First-principles data

| formula | system | functional | remark | binding energy (positive if bound) relative to 2 separate atoms of interstitial H 4.9 Å into the GaN (Fermi level at the CBM of GaN) [eV] |
|---|---|---|---|---|
| N vacancy with 2 H atoms added near the interface between Si₃N₄ and the polar faces of GaN | 6.0 Å into the GaN from interface 2, the N face, (000-1), of GaN against Si3N4 | r2SCAN meta-GGA | one site in one model; not checked against measurements | 2.78 |